Simulation summary

Sc2AuAl2 [P4/mbm]
functional: r²SCAN
Sc 3d PDOS at EF (states/eV/Sc atom): 1.10
Au 5d PDOS at EF (states/eV/Au atom): 0.090
Al 3p PDOS at EF (states/eV/Al atom): 0.23

Sc2TeS [R3m]
functional: r²SCAN
real part ε1 of the complex permittivity for 633 nm light: 0.86
imaginary part of the dielectric function at 633 nm: 12